When a two-dimensional crystal of mercury thallium fluoride (HgTlF6) (P-1) (1L) is calculated with rev-vdW-DF2, the work function is 9.0 eV. We ran HISS on a (110)-oriented surface of W2NbGe2Si4 (I4mm) (9.2 Å thick film) and found that its work function is 4.3 eV.